bare (100)-oriented germanium surface with asymmetric dimers in a primitive (2×2) pattern, surface Ge atom (bonded to 3 Ge, and to C of the adsorbate; 0.5 Å below the adsorbate-free surface's top heavy atom) beside intact adsorbed acetylacetone (enol), θ = 0.78 nm⁻² by HSE06 ΔSCF on r²SCAN+rVV10 geometries (remark: a 3p hole stands in for the 3d one) → core-level Ge 3d5/2 binding energy (from the vacuum level of the adsorbate-free surface, calibrated to one measured line) 33.78 eV, core-level Ge 3d5/2 binding-energy shift (relative to the substrate's own line) -0.04 eV
bare Si0.5Ge0.5(100), with buckled dimers (p(2×2)), surface Ge atom (bonded to H and 3 Si; 0.4 Å below the adsorbate-free surface's top heavy atom) beside reacted H2S (split into SH (on Si) and H (on Ge)), coverage 0.82 per nm² by r²SCAN ΔSCF on r²SCAN+rVV10 geometries (remark: its lab check passed, but had no case like this; one random arrangement of the alloy; a 3p hole stands in for the 3d one; other products may be lower) → core-level Ge 3d5/2 binding energy (from the vacuum level of the adsorbate-free surface, calibrated to one measured line) 34.13 eV, core-level Ge 3d5/2 binding-energy shift (relative to the substrate's own line) 0.21 eV, initial-state part of the Ge 3d5/2 shift (relative to the substrate's own line) 0.01 eV, final-state (screening) part of the Ge 3d5/2 shift (relative to the substrate's own line) 0.20 eV